{"formula": "Ni3B (trinickel boride)", "sg": "Pnma, orthorhombic", "case": "(120) slab, spin polarization neglected", "xc": "r2SCAN", "surface formation energy [J/m²]": 2.73}
{"formula": "BaLaAsO", "sg": "P21/c, monoclinic", "xc": "HSE06+D3", "formation energy per atom [eV atom⁻¹]": -2.28}
{"formula": "TaNi2Cu", "sg": "C2/m, monoclinic", "xc": "r2SCAN", "incompressibility [GPa]": 213}
{"formula": "ScTi3N2", "sg": "P63/mmc", "xc": "r2SCAN", "V/N [Å³ per atom]": 12.9}